DFT results

1. amorphous InGaZnO4 of low density (5.24 g/cm³), O atom (bonded to 1 In, 1 Ga and 1 Zn; 3.65 Å from the defect) at interstitial H (charge +1; as a hydroxyl; nearest metals Ga at 2.3 Å, Zn at 2.6 Å, In at 2.6 Å, Zn at 3.1 Å and Zn at 3.4 Å): LAK on r²SCAN geometries (remark: such values missed their lab check; a learned potential made the glass) electric quadrupole coupling constant C_Q of the O-17 nucleus 4.77 MHz